Computed values

A neutral molybdenum vacancy (V(Mo)) in Mo2 S8 Ti1 W1 (Imm2, orthorhombic) (supercell size: 24 atoms, reference: pure elements) was studied in r2SCAN+D3(BJ) (remark: doubtful: the cell, or its vacuum, may be too small for this result), where its formation energy equals 6.49 eV.
Within PET-MAD-S 1.6 (machine-learned potential), a neutral Bi-on-Pt antisite in PtBiSb (P213) (24-atom cell, from the pure elements) is found to have a formation energy of 2.71 eV.